[r2SCAN+rVV10] KAg2PSe4 (I-42m), (100) surface, 3.4 Å film: VBM depth below vacuum = 5.56 eV
[r2SCAN+D3(BJ)-ATM] LiBeN(001) (#14), 11.8 Å thick film: VBM depth below vacuum = 5.10 eV
[r²SCAN] MgPb4Se5(100) (#12), 18.3 Å thick film: VBM depth below vacuum = 4.53 eV
[HISS] CaZnO2(001) (#62), 10.7 Å thick film: VBM depth below vacuum = 7.53 eV
[r²SCAN] Sr4O3F2(110) (#12), 10.2 Å thick film: VBM depth below vacuum = 3.69 eV
[r2SCAN+rVV10] NiGeO3 (R-3), (0001) surface, 18.2 Å film: VBM depth below vacuum = 5.36 eV
[DFT-LDA] Cd2ZnSeTe2(100) (#36), 6.6 Å thick film: VBM depth below vacuum = 5.73 eV
[GGA-PBEsol] SnGe3S2Se2(11-20) (#160), 3.9 Å thick film: VBM depth below vacuum = 4.89 eV
[rVV10] ordered W0.5Mo0.5Te2 (#35), nanosheet, 1 monolayer: VBM depth below vacuum = 4.92 eV
[r²SCAN] ordered AlP0.4As0.6(100) (#5), 8.8 Å thick film: VBM depth below vacuum = 5.11 eV
[DFT-LDA] KAuCl2(100) (#12), 12.2 Å thick film: VBM depth below vacuum = 6.54 eV
[GGA-PBEsol] Ga3AlN2P2(11-20) (#160), 3.5 Å thick film: VBM depth below vacuum = 5.80 eV
[HSE06+D3] RhPCl2 (#156), nanosheet, N = 2 layers (remark: doubtful): VBM depth below vacuum = 7.81 eV
[MS0] In2SiS3 (#2), nanosheet, N = 3 layers: VBM depth below vacuum = 4.90 eV
[HSE] Ca2MgPAs(100) (#36), 8.4 Å thick film: VBM depth below vacuum = 4.06 eV
[DFT-LDA] Ag2HfCl6, nanosheet: VBM depth below vacuum = 7.02 eV
[WC] SiC, nanosheet: VBM depth below vacuum = 4.95 eV
[PBEsol+D3] Sn3S4Se2, nanosheet: VBM depth below vacuum = 6.26 eV
[HSE] BaCoO2 (P3121), (10-10) surface, 6.6 Å film: VBM depth below vacuum = 4.42 eV
[TM] CaO4Cl2, sheet: VBM depth below vacuum = 4.87 eV
[HSE] RbIrTe2 (R-3m), (11-20) surface, 8.2 Å film: VBM depth below vacuum = 3.64 eV
[r2SCAN+rVV10] vacancy-ordered double perovskite K2TiCl6(111), 11.2 Å thick film: VBM depth below vacuum = 7.06 eV
[HSE] La2CoMnO6(010) (#14), 10.8 Å thick film: VBM depth below vacuum = 6.19 eV
[DFT-LDA] RuTlF6(11-20) (#166), 7.7 Å thick film: VBM depth below vacuum = 7.77 eV